Crystal  Space group  System  Functional  Calculated smallest direct gap [eV]
InRhF6  #12  -  r2SCAN-L  1.930
Pt3PdSe8  #166  atomically thin sheet, 2L  rev-vdW-DF2  0.682